Computed values

BiScO3 (bismuth scandate) (#148) / r²SCAN / ratio of bulk to shear moduli (K/G): 2.45 / speed of sound (longitudinal): 4.98 km/s / vt: 2.56 km/s / average sound speed v_avg: 2.86 km/s / Debye temp.: 356 K / κL,min: 0.98 W/mK
Ba2GaSbAs (P21/m) / r²SCAN+rVV10 (remark: metallic, and in good metals electrons carry most of the heat) / ratio of bulk to shear moduli (K/G): 2.07 / speed of sound (longitudinal): 2.99 km/s / vt: 1.62 km/s / average sound speed v_avg: 1.81 km/s / Debye temp.: 165 K / κL,min: 0.33 W/mK